Simulation summary

r²SCAN+rVV10 run on amorphous GeS2, reaction S-S + HBr → S-Br + H-S of one molecule with one S-S bond, at one 2.06 Å bond picked as typical, with the attacked S bonded to 1 S and 1 Ge, and the leaving S to 1 S and 1 Ge at an angle of 102° to the bond, before the molecule comes (remark: a learned potential made the glass) finished: Bader charge of the attacked S = -0.32 e, Bader charge of the leaving S = -0.32 e